First-principles data

Compound	Space group	Method	Remark	CBM effective mass [m0]
BrCl2I3Li6	P1	PBEsol+D3	-	0.38
AsAu2Cs2PRb2	Pm	r²SCAN	doubtful	0.48
Cl2INZn3	Pm	GLLB-SC	-	0.30
PbZnSe2	I-42d	PBEsol	-	0.33
PbB2S2OF2	Cm	rVV10	doubtful	1.02
AgAlSeTe	Cc	r²SCAN	-	0.15
PbMgSnTe3	Imm2	r²SCAN	-	0.22
BiCl6CsPb	P312	PBEsol+D3(BJ)	-	0.80
Cs3Pd2RbSe3Te	P1	vdW-DF3-opt2	doubtful	0.75
Mg2Pb3S5	R-3m	r²SCAN	-	0.37
Br5Ca2ClInTl	P1	optB88-vdW	-	0.78
AuS2Sc	R-3m	r²SCAN	doubtful	0.42
LiH3S2	C2/m	r²SCAN	-	0.53
FrLiHgTeSe	C2221	r2SCAN+D3(BJ)	-	0.15
Ca2Cl6CsIn	R3	PBEsol	-	0.63
AlO4ScZn	R3m	PBEsol	-	0.40
AlB2Ga2Sb5	Cm	r2SCAN+D3(BJ)	-	0.30
CuBiO2	C2/m	PBEsol	-	0.32
LuCuO2	P63/mmc	PBEsol	-	0.65
Sn2Ge3Se2Te3	R3m	r2SCAN+rVV10	-	0.34
La2O6SnSr	R3	r2SCAN+D3(BJ)	-	0.56
Al2SSi	I-42d	mBEEF	-	0.37
Ba4N2S2Sr	C2/m	HSE06	-	0.35
CaYAgS3	C2/m	SG4	-	0.39